First-principles data

When a Ga_Zr center in monoclinic ZrO2 (charge 0, spin 1/2, about C1 symmetry, nucleus: Zr with 7 O at 2.03 to 2.28 Å, 2.28 Å from the atom with the most spin) is calculated with HSE06 (remark: a lower, rearranged state exists; the isotropic part is numerically unsure by about 3 MHz; the isotropic part lacks core polarization), the smallest-magnitude principal value of the ⁹¹Zr hyperfine tensor is 8.89 MHz, the intermediate-magnitude principal value of the ⁹¹Zr hyperfine tensor is 9.40 MHz and the ⁹¹Zr principal hyperfine coupling constant of largest magnitude is 11.0 MHz.